compound, symmetry, system, theory, remark, result
MAX-phase V2GaC, -, "Cu atom occupying a Ga lattice site (Cu(Ga)), substitution level 1/8", r2SCAN+rVV10, -, substitutional energy 1.06 eV
Rb2VF4, I4/mmm, "neutral vacant Rb site (Va(Rb)), 28-atom cell, μ_i = μ_i(pure element)", r2SCAN+rVV10, -, defect formation enthalpy ΔH_f 2.00 eV
copper niobate(100), P-1, t_film = 7.3 Å, r²SCAN, not the ground state, magnetic moment 0.11 Bohr magnetons per atom
LaAs2, P21/c, "(001) surface, 15.2 Å film", DFT-LDA, doubtful: the gap is so narrow that the bands may be crossed or inverted, "theoretical direct gap E_g,dir 0.189 eV"
Ti3Sn, -, "(110) film, about 10 Å thick", DFT-LDA, -, work function 4.75 eV
TiCu4, Pnma, -, HISS, -, density of electronic states g(E) within roughly 0.4 eV on either side of the Fermi level 0.293 states/eV per atom
SrAu4CuGa2(10-10), R-3m, t_film = 3.8 Å, HSE, -, density of electronic states g(E) within roughly 0.2 eV on either side of the Fermi level 0.227 states/eV per atom
y-yttrium pyrosilicate, -, "Ta atom occupying an Y lattice site (TaY), substitution level 1/8", r²SCAN, -, substitutional energy 6.28 eV